Simulation summary

OH-terminated amorphous SiO2 (4.1 OH nm⁻²), reaction O-[C3H9Si]* + Ta(NMe2)5 → O-Ta(NMe2)4* + [C3H9Si]NMe2 (Ta(NMe2)5 = pentakis(dimethylamido)tantalum) at a full inhibitor layer of (dimethylamino)trimethylsilane (bound by SiMe3(NMe2) + H* → SiC3H9* + C2H7N; 2.8 per nm²), cell footprint 1.45 nm², gas pressure set to 10 Pa by transition-state theory on HSE06-D3(BJ)//r²SCAN+rVV10 (remark: not checked against measurements; from a constrained structure, not a true saddle; one patch of a glass that a learned potential made; the slab has a lower form; with estimated vibrations) → log10 of the surface reaction rate constant relative to the adsorbed state, k in s⁻¹, T = 250 °C -22.9